DFT results

compound  case  method  remark  result
S at the Σ9 (111)/(-1-15)[1-10] asymmetric tilt grain boundary in fcc Cu  dopant on Cu site, 3.01 dopant atoms/nm²  r²SCAN + Landauer transport  this method missed its lab check on pure metals' clean boundaries; a lower structure may exist; may not be converged  specific resistance added to the clean boundary's 0.229 fΩ m²; specific resistance 0.372 fΩ m²; mean electron reflection probability (incident from the (111) grain) 29.0 %; mean electron reflection probability (incident from the (-1-15) grain) 29.9 %; Landauer conductance per area 0.7919 ×10¹⁵ S/m²
bcc Mo Σ5 (310)[001] symmetrical tilt grain boundary containing C  at interstitial sites, 3.19 atoms nm⁻² of solute  PBEsol + Landauer transport  the same calculation in r2SCAN missed its lab check on pure metals' clean boundaries; the solute changed the boundary's structure  specific resistance added to the clean boundary's 0.38 fΩ m²; specific resistance 1.02 fΩ m²; mean electron reflection probability 56.3 %; Landauer conductance per area 0.5539 ×10¹⁵ S/m²